With DFT-HSE06, we obtain for orthorhombic RbNdF4 (Pnma, orthorhombic) (remark: 4f levels left out) a theoretical energy gap of 9.14 eV.
With DFT-HSE06, we obtain for triclinic C7H5N3O2 (P-1, triclinic) a theoretical energy gap of 3.45 eV.